Simulation summary

At the WC level, orthorhombic Mg2RhIn3 (space group Pmma) shows an electronic density of states near the Fermi level (within about 0.4 eV) of 0.342 states/eV per atom.